Simulation summary

hexagonal cobalt metal [P6_3/mmc, hexagonal], interstitial phosphorus diffusion, ferromagnetic, at the highest saddle point for in-plane diffusion in (001), P coordinated by 6 Co, host Co atoms relaxed off their lattice sites | RPBE | P Bader charge: -0.25 e | QTAIM atomic basin volume of P: 11.6 Å^3 | atomic magnetic moment of phosphorus: 0.04 μB | change in total magnetic moment relative to the perfect crystal: -2.9 μB
Ti(NMe2)4 adsorbed on bare β-Si3N4(0001), undissociated, 0.67 molecules/nm² | r²SCAN+rVV10 (remark: the surface is metastable, as it has a lower form; at best metastable, as a reacted form is lower in r2SCAN+rVV10) | Q_Bader(adsorbate), net: -0.25 e | VL shift upon adsorption: -2.32 eV
parallel AbC AbbA stacking of a GaSe-prototype InS layer on a SnSe2 layer, atomic planes listed from the bottom, A/B/C for anions, layers strained to share one in-plane unit cell | r²SCAN+rVV10 (remark: not checked against measurements) | valence band maximum at 0.25 of the way from Γ to M relative to the upper vacuum level: -6.390 eV | proportion of the valence-band-edge state localised in layer 1 from the bottom: 100 % | proportion of the valence-band-edge state localised in layer 2 from the bottom: 0.00 % | EC(M) − E_vac,top: -5.264 eV | layer-projected weight of the conduction band minimum (CBM) on layer 1 from the bottom: 97 % | layer-projected weight of the conduction band minimum (CBM) on layer 2 from the bottom: 3 %
Ru(0001) + 1/4 ML O (hcp hollows, 2×2), band of the bend of CH bonded to two C and Pt (mixed with the C-C stretch of CH bonded to two C and Pt; antisymmetric deformation of CH3 bonded to Pt; the highest in wavenumber of 5 such; one mode per cell) at the reacting site after the step Pt(MeCp)Me3 → C9H15Pt* + H* (Pt(MeCp)Me3 dissociates at a C-H bond of the ring's methyl), 1.0 nm² per periodic cell | PBEsol (remark: not checked against measurements; the product may have lower forms) | infrared intensity I⊥ (per cell, field perpendicular to the surface plane): 11 km/mol